Computed values

| compound | space group | system | method | remark | net spin moment of the cell [μB] | largest spin moment on one atom [μB] |
|---|---|---|---|---|---|---|
| Ga4TeSeS2 | P3m1 | Bi_Te, 1 out of 4 | PBE+D3(BJ) | doubtful: the moment doesn't fit the electron count, so bands are partly filled on this k-mesh | 0.556 | 0.102 |
| Sr4Ti3O10 | I4/mmm | N_O (site 1 of 4), dopant: N, 10% | PBEsol | doubtful | 0.440 | 0.195 |
| In2AlN3 | P3m1 | Pb_Al (site 2 of 2), 1 out of 6 | PBE+D3(BJ) | doubtful: the moment doesn't fit the electron count, so bands are partly filled on this k-mesh | 0.875 | 0.148 |
| In4Se3S | P3m1 | Hg_In (site 3 of 4), 1 out of 16 | LDA | doubtful: the moment doesn't fit the electron count, so bands are partly filled on this k-mesh | 0.555 | 0.033 |
| Hf3ZrO8 | Pmm2 | Ta_Hf (site 2 of 2), 1 out of 6 | PBEsol | - | 0.972 | 0.339 |
| AuCu2I3 | P3m1 | neutral Vac_Cu (site 2 of 4), supercell of 36 atoms | HSE03 | doubtful | 0.000 | 0.000 |
| Tl3AsSe2S | Cm | neutral Vac_As, supercell of 28 atoms | r2SCAN | doubtful | 0.222 | 0.018 |
| InGaP2 | Cm | neutral Vac_Ga (site 1 of 3), supercell of 36 atoms | PBE | doubtful | 0.496 | 0.070 |